{"compound": "MnFe3PtNi", "space_group": "Pmm2", "method": "rev-vdW-DF2", "remark": "doubtful", "magnetic moment per atom [μ_B/atom]": 0.9}
{"compound": "RaMoF₆", "space_group": "R-3m", "system": "biaxially strained by +1% in the (11-20) plane", "method": "mBEEF", "magnetic moment per atom [μ_B/atom]": 0.3}